r²SCAN run on B2 CuPd, palladium-site antimony (Sb_Pd), site fraction 1/16 (remark: doubtful) finished: D(E) averaged from about 0.4 eV below to about 0.4 eV above EF = 0.469 states/eV per atom
LDA run on Al₂Co (P4/mmm, no. 123), neutral interstitial cobalt (Coᵢ), 24-atom host supercell finished: D(E) averaged from about 0.4 eV below to about 0.4 eV above EF = 0.436 states/eV per atom
TASK run on CuSiZr (Pnma, no. 62), copper-site lithium (Li_Cu), site fraction 1/8 finished: D(E) averaged from about 0.4 eV below to about 0.4 eV above EF = 0.383 states/eV per atom
r²SCAN+rVV10 run on CoNi2Ga6 (P-3m1), neutral He interstitial, 36-atom cell (remark: doubtful: the cell's symmetry or starting geometry may have kept it from a lower structure) finished: D(E) averaged from about 0.4 eV below to about 0.4 eV above EF = 0.435 states/eV per atom